First-principles data

When CrVS4 (space group Cmmm, No. 65) is calculated with PBE, the theoretical density is 3.613 g/cc, the average nearest-neighbor distance ⟨d_NN⟩ is 2.315 Å, the a-axis length is 7.892 Å, the b-axis lattice constant is 7.967 Å, the lattice parameter c is 3.380 Å and the mean bond length between the V site and its 6 nearest neighbours is 2.344 Å. We ran PBE+D3(BJ) on Ga2SeS (space group R3m, No. 160) (remark: doubtful) and found that its theoretical density is 4.552 g/cc and its lattice parameter c is 23.36 Å. We ran PBE+D3(BJ) on Zr2SSe2Te (space group Cm, No. 8) and found that its theoretical density is 5.547 g/cc, its average nearest-neighbor distance ⟨d_NN⟩ is 2.647 Å, its a-axis length is 13.98 Å, its b-axis lattice constant is 3.720 Å, its lattice parameter c is 6.477 Å and its conventional-cell β is 117.3 °. When MgSnAs2 (space group Ima2, No. 46) is calculated with PBE, the theoretical density is 3.508 g/cc, the average nearest-neighbor distance ⟨d_NN⟩ is 2.596 Å, the a-axis length is 7.526 Å, the b-axis lattice constant is 10.34 Å, the lattice parameter c is 7.129 Å and the mean first-shell distance at the As site is 2.625 Å. We ran PBE+D3(BJ) on Ga4Se3Te3 (space group P2/m) and found that its theoretical density is 6.369 g/cc, its average nearest-neighbor distance ⟨d_NN⟩ is 2.633 Å, its a-axis length is 6.744 Å, its b-axis lattice constant is 3.890 Å, its lattice parameter c is 9.136 Å and its conventional-cell β is 102.2 °. We ran PBE on CoF3 (space group R-3c, No. 167) and found that its theoretical density is 4.059 g/cc. In the lab, it shows a density of 3.88 g/cm³ (hexagonal). When Li8Se3O (space group Pm-3m, No. 221) is calculated with PBE, the theoretical density is 2.782 g/cc, the average nearest-neighbor distance ⟨d_NN⟩ is 2.329 Å, the a-axis length is 5.689 Å and the mean bond length between the Se site and its 8 nearest neighbours is 2.539 Å. When YNi4Al8 (space group I4/mmm, No. 139) is calculated with PBE, the theoretical density is 4.751 g/cc, the average nearest-neighbor distance ⟨d_NN⟩ is 2.581 Å, the a-axis length is 8.598 Å, the lattice parameter c is 5.101 Å and the mean bond length between the Ni site and its 10 nearest neighbours is 2.565 Å. When Ba2AsSbS6 (space group Fm-3m, No. 225) is calculated with LDA, the theoretical density is 4.667 g/cc, the average nearest-neighbor distance ⟨d_NN⟩ is 2.625 Å, the a-axis length is 9.812 Å and the mean bond length between the As site and its 6 nearest neighbours is 2.402 Å. When HfCd (space group P4/nmm, No. 129) is calculated with PBE, the theoretical density is 11.07 g/cc, the average nearest-neighbor distance ⟨d_NN⟩ is 3.067 Å, the a-axis length is 3.070 Å, the lattice parameter c is 9.258 Å and the mean bond length between the Hf site and its 12 nearest neighbours is 3.121 Å. We ran PBEsol on awaruite (Ni3Fe) (+1.6% biaxial strain in the (110) plane) and found that its theoretical density is 8.893 g/cc, its average nearest-neighbor distance ⟨d_NN⟩ is 2.440 Å, its shortest Fe–neighbor distance in the first coordination shell is 2.440 Å, its distance from iron to the furthest atom in its first coordination sphere is 2.505 Å and its (110) out-of-plane strain is -1.014 %. When CuInSn2 (space group P-3m1, No. 164) is calculated with PBEsol, the theoretical density is 7.483 g/cc, the average nearest-neighbor distance ⟨d_NN⟩ is 2.737 Å, the a-axis length is 4.347 Å, the lattice parameter c is 5.638 Å and the mean bond length between the Cu site and its 8 nearest neighbours is 2.737 Å. When Hf3Nb (space group Pmm2, No. 25) is calculated with PBEsol, the theoretical density is 12.74 g/cc, the average nearest-neighbor distance ⟨d_NN⟩ is 2.964 Å, the a-axis length is 3.505 Å, the b-axis lattice constant is 4.671 Å, the lattice parameter c is 5.002 Å and the mean bond length between the Nb site and its 12 nearest neighbours is 3.093 Å. When Y2O3 (space group P6/mmm, No. 191) (started as P-62m) is calculated with PBEsol, the theoretical density is 4.129 g/cc, the average nearest-neighbor distance ⟨d_NN⟩ is 2.275 Å, the a-axis length is 5.889 Å, the lattice parameter c is 3.024 Å and the minimum Y–neighbor distance d_min is 2.275 Å. Experimentally, Y2O3 (cubic, Ia-3) has a density of 5.03 g/cm³ (X-ray density). When YLuO3 (space group P3m1, No. 156) is calculated with PBEsol, the theoretical density is 8.147 g/cc, the average nearest-neighbor distance ⟨d_NN⟩ is 2.223 Å, the a-axis length is 3.583 Å, the lattice parameter c is 5.717 Å and the mean bond length between the Y site and its 7 nearest neighbours is 2.338 Å. We ran PBE on LaBiAl2O6 (space group R32) and found that its theoretical density is 7.411 g/cc, its average nearest-neighbor distance ⟨d_NN⟩ is 2.030 Å, its a-axis length is 5.419 Å, its lattice parameter c is 13.16 Å and its mean bond length between the Bi site and its 3 nearest neighbours is 2.413 Å.